First-principles data

At the optB88-vdW level, SrIrRhO6 (space group P-31c) shows a magnetic moment of 0.21 μ_B/atom. At the HSE06 hybrid DFT level, TiNi3SiGe (space group P-6m2) (remark: doubtful: it includes the strain energy of another functional's geometry) shows an enthalpy of formation of -0.26 eV/atom. According to r2SCAN meta-GGA, tetragonal CdRb2SiTe4 (space group No. 121) has a C13 of 8.15 GPa, a C33 of 53.12 GPa, a C44 of 7.85 GPa, an isotropic Poisson ratio (VRH) of 0.272, a polycrystalline longitudinal sound velocity of 2.572 km s⁻¹ and an isotropic aggregate VS of 1.439 km s⁻¹. At the WC level, tetragonal AlPu (space group No. 123) shows a DOS within ~0.4 eV of EF of 1.996 states/eV per atom, a near-EF spin polarization of 60.63 % and a largest local spin magnetic moment μ_spin of 4.836 μ_B. At the r2SCAN meta-GGA level, trigonal ScCuRbF6 (space group No. 149) (cell parameters taken from RbCuAlF6) shows a magnetic moment of 0.11 μ_B/atom. At the DFT (PBEsol) level, Sc5AgS8 (space group F-43m) shows a hole conductivity effective mass (directional harmonic mean) of 0.807 m_e, a Voigt–Reuss–Hill shear modulus of 20.45 GPa, an E_VRH of 56.45 GPa, a C11 of 96.59 GPa and a C12 of 69.34 GPa. At the OFR2 level, orthorhombic Cu3AlPt2TaTi (space group No. 25) (-2% (001) biaxial strain) shows a computed Eg of 0.00 eV. At the r2SCAN meta-GGA level, orthorhombic Cd4Pt (space group No. 68) shows a DOS within ~0.2 eV of EF of 0.392 states/eV per atom. At the HSE06 hybrid DFT level, rhombohedral Hg2CdMgTe4 (space group No. 160) shows a computed Eg of 0.71 eV. At the B1WC level, orthorhombic InCd2NaS4 (space group No. 38) shows a median photon energy hν for optical transitions of 6.532 eV. At the MACE-MPA-0 (machine-learned potential) level, tetragonal Au2PtSc3 (space group No. 123) shows a B0 of 99 GPa. According to RPA@r2SCAN, rhombohedral WAu2Se (space group No. 166) (remark: doubtful: it includes the strain energy of another functional's geometry) has an enthalpy of formation of 0.86 eV/atom. At the DFT-LDA level, cubic CoTa7 (space group No. 200) shows a DOS within ~0.2 eV of EF of 1.022 states/eV per atom. At the DFT-LDA level, monoclinic C16H10ZnN4S4 (space group No. 5) (+1% (010) biaxial strain) shows a hole conductivity effective mass (directional harmonic mean) of 4.315 m_e. At the BEEF-vdW level, rhombohedral PbBi2SrO6 (space group No. 146) (remark: doubtful) shows a CBM effective mass of 3.73 m_e. According to PET-OMat-S (machine-learned potential), rhombohedral CuIrMg2O6 (space group No. 146) has a lowest zone-centre optic mode frequency (negative when imaginary) of 155.9 1/cm. At the mBEEF level, monoclinic Pt3Co7Fe2 (space group No. 8) shows a DOS within ~0.4 eV of EF of 0.758 states/eV per atom, a near-EF spin polarization of -59.51 % and a largest local spin magnetic moment μ_spin of 3.026 μ_B. At the r2SCAN meta-GGA level, delta-Ni2Si (-2.25% biaxial (100) strain at constant perpendicular cell length) shows a mean distance to the closest neighbouring atom of 2.256 angstrom, a shortest Si nearest-neighbour distance of 2.240 angstrom and a longest Si bond length in the first coordination shell of 2.706 angstrom. At the r2SCAN meta-GGA level, MgCdZnHgTe4 (space group Pmm2) shows a hole conductivity effective mass (directional harmonic mean) of 0.250 m_e, a Voigt–Reuss–Hill shear modulus of 15.88 GPa, an E_VRH of 42.28 GPa, an isotropic Poisson ratio (VRH) of 0.331 and a polycrystalline longitudinal sound velocity of 3.314 km s⁻¹. According to r2SCAN meta-GGA, orthorhombic Ni5Ru (space group No. 38) (+3.6% (010) biaxial strain) (remark: doubtful) has an E(ε) − E(0) of 33.59 meV per atom and a ⟨σ∥⟩ (tension positive) of 13.04 GPa. According to HSE06 hybrid DFT, trigonal Zn3Cd3SSe5 (space group No. 156) has a CBM effective mass of 0.13 m_e. Experimentally, AgGaS2 (I-42d) has a shear modulus of 19 GPa and a Young's modulus of 52 GPa. According to PET-OMat-S (machine-learned potential), AgGaS2 (space group R-3m) has a Voigt–Reuss–Hill shear modulus of 19.36 GPa, an E_VRH of 52.63 GPa, a C11 of 89.32 GPa, a C12 of 31.40 GPa, a C13 of 34.62 GPa and a C33 of 228.1 GPa. At the M06-SX level, C6H11NO2 (space group Pna21) (at 8 GPa) shows a computed Eg of 6.71 eV. According to DD-RSH-CAM, Ruddlesden-Popper ZrBa2O4 has a computed minimum direct energy gap of 6.079 eV.